DFT results

DFT (r2SCAN) predicts that Sc3AsPO (P21/m) (remark: metallic, and in good metals electrons carry most of the heat) has a ratio of bulk modulus to shear modulus of 1.59, a longitudinal acoustic velocity of 6.45 km/s, a transverse elastic wave velocity vt of 3.77 km/s, a Debye velocity of 4.18 km/s, a Debye temperature of 468 K and a minimum lattice thermal conductivity κ_min of 1.1 W/m-K. DFT (r2SCAN) gives Al5Zn (P4/mmm, tetragonal) an interband part of Im ε(ω) at a photon energy of 0.5 eV of 161, an interband part of Im ε(ω) at a photon energy of 0.75 eV of 73, an interband part of Im ε(ω) at a photon energy of 1 eV of 41, an interband part of Im ε(ω) at a photon energy of 1.25 eV of 23, an interband part of Im ε(ω) at a photon energy of 1.5 eV of 17 and an interband part of Im ε(ω) at a photon energy of 2 eV of 42. r2SCAN+rVV10 predicts that C8H10MnN4O6 (P2_1/c, monoclinic) has a formation energy of -0.57 eV/atom. DFT (r2SCAN) gives IrLaPN (P4/nmm, tetragonal) an unscreened free-electron (Drude) plasma energy of 2.05 eV, a minimum unscreened ħω_p over polarizations of 1.66 eV, a lowest plasmon energy ħω_pl of 16.63 eV, an αs (opaque sample) of 64 %, a light transmittance τv of a 10 nm layer of 41 % and a spectral width of the hyperbolic regime of 0.00 eV. r2SCAN+rVV10 predicts that SrGe3Se4 (Pm, monoclinic) has a Sr-site Vzz of 4.76 ×10²¹ V/m², a Sr-site field-gradient asymmetry parameter of 0.84, an absolute value of the nuclear quadrupole coupling constant of strontium of 35.1 MHz and a max. NQR freq. (Sr) of 5.50 MHz. DFT (r2SCAN) predicts that Al6Ag3Co (P3m1, trigonal) has a single-crystal elastic constant C11 of 189 GPa, a single-crystal elastic constant C12 of 84.5 GPa, a single-crystal elastic constant C13 of 54.6 GPa, a single-crystal elastic constant C33 of 239 GPa, a single-crystal elastic constant C44 of 55.6 GPa and a single-crystal elastic constant C14 of 9.9 GPa. r2SCAN+rVV10 gives AcNaFr2Cl6 (Fm-3m, cubic) a formation energy of -2.51 eV/atom. DFT (r2SCAN) predicts that La2AuZn4Si3 (P-4m2) has a PDOS(EF) of lanthanum 5d orbitals per eV per atom of La of 0.47, a PDOS(EF) of lanthanum 4f orbitals per eV per atom of La of 0.066, a PDOS(EF) of gold 5d orbitals per eV per atom of Au of 0.066, a PDOS(EF) of zinc 3d orbitals per eV per atom of Zn of 0.008 and a PDOS(EF) of silicon 3p orbitals per eV per atom of Si of 0.15. r2SCAN+rVV10 predicts that NbK3Br2Cl6 (C2/m, monoclinic) has a volume per atom of 31.6 Å3/atom. DFT (r2SCAN) predicts that Ir3Ti2Hf3 (P6_3/mcm, hexagonal) has an absolute value of the nuclear quadrupole coupling constant of titanium of 18.5 MHz and a max. NQR freq. (Ti) of 3.96 MHz. r2SCAN+rVV10 gives ordered Rb0.5Li0.5PbBr3 (R3, rhombohedral) a calculated lowest direct bandgap of 3.24 eV and a calculated Eg (with SOC) of 2.12 eV. DFT (r2SCAN) gives Zn4Sr2Ba (Immm, orthorhombic) an unscreened free-electron (Drude) plasma energy of 3.60 eV, a minimum unscreened ħω_p over polarizations of 3.26 eV, a lowest plasmon energy ħω_pl of 9.69 eV, a localized surface plasmon resonance quality factor −ε1/ε2 at 633 nm of 1.4, an αs (opaque sample) of 31 % and a light transmittance τv of a 10 nm layer of 47 %. r2SCAN+rVV10 gives GaY4SbTe2 (P2/m, monoclinic) a formation energy of -1.35 eV/atom. DFT (r2SCAN) predicts that MnCoTlSe3 (P2_1/m, monoclinic) has a formation energy of -0.53 eV/atom. DFT (r2SCAN) gives SnAu2Tb2 (P4/mbm, tetragonal) a PDOS(EF) of terbium 5d orbitals per eV per atom of Tb of 0.51, a PDOS(EF) of gold 5d orbitals per eV per atom of Au of 0.042, a PDOS(EF) of tin 5s orbitals per eV per atom of Sn of 0.028 and a PDOS(EF) of tin 5p orbitals per eV per atom of Sn of 0.28. DFT (r2SCAN) predicts that the Mössbauer signal from 119Sn nuclei in SnInRh2Sr (P4/nmm, tetragonal) has a Sn isomer shift relative to CaSnO3 or SnO2 of 1.71 mm/s, a quadrupole splitting (QS) at the Sn site of 0.64 mm/s, a Sn-site Vzz of -7.72 ×10²¹ V/m² and a Sn-site field-gradient asymmetry parameter of 0.00. DFT (r2SCAN) predicts that InRhZr (Pnma, orthorhombic) has an interband part of Im ε(ω) at a photon energy of 0.5 eV of 55, an interband part of Im ε(ω) at a photon energy of 0.75 eV of 45, an interband part of Im ε(ω) at a photon energy of 1 eV of 39, an interband part of Im ε(ω) at a photon energy of 1.25 eV of 27, an interband part of Im ε(ω) at a photon energy of 1.5 eV of 28 and an interband part of Im ε(ω) at a photon energy of 2 eV of 22. DFT (r2SCAN) gives indium germanate (Fd-3m, cubic) an average Bader volume of In of 11.5 Å^3, an average Bader volume of Ge of 6.0 Å^3 and an average Bader volume of O of 11.5 Å^3. DFT (r2SCAN) gives Ni4MgLa2Sb3 (P-4m2, tetragonal) a volume-normalized absorption cross section of a small nanosphere in water (400–700 nm) of 19 μm²/μm³ and a volume-normalized absorption cross section of a small nanosphere in water (700–1350 nm) of 8.5 μm²/μm³. r2SCAN+rVV10 gives SnNa4Te4 (P2_12_12_1, orthorhombic) a mean net atomic charge of Na from Bader analysis of 0.85 e, a mean net atomic charge of Sn from Bader analysis of 0.82 e and a mean net atomic charge of Te from Bader analysis of -1.05 e. DFT (r2SCAN) predicts that YGeS3 (P2_1/c, monoclinic) has an energy above the convex hull of 65 meV/atom, a cohesive energy of the solid of 4.69 eV/atom and a calculated density of 3.83 g/cm^3. DFT (r2SCAN) gives AuSc2 (Pnma, orthorhombic) a plasma frequency of 1.94 eV, a Fermi velocity vF (rms) of 2.48 ×10⁵ m/s, an interconnect figure of merit ρλ of 36.3 ×10⁻¹⁶ Ω m², a smallest intraband plasma frequency of 1.49 eV, an ωp,max of 2.47 eV and a ρ0λ along the best axis of 26.7 ×10⁻¹⁶ Ω m². DFT (r2SCAN) gives ordered HfGe0.5Si0.5 (P2_1/m, monoclinic) a mean net atomic charge of Hf from Bader analysis of 1.38 e, a mean net atomic charge of Ge from Bader analysis of -1.33 e and a mean net atomic charge of Si from Bader analysis of -1.43 e. DFT (r2SCAN) gives CoSbS2 (R-3m, rhombohedral) an electron occupation of the 3p subshell per sulfur atom of 4.5 and an EF-referenced center of mass of the occupied S 3p partial DOS of -4.31 eV.